Calculated properties

Compound; Theory; Remark; Separation work [J/m²]
Cu (111) [Fm-3m]/Sb2Te3 (0001) [R-3m] stack; r²SCAN+rVV10; this method failed a lab check: work of separation; 1.11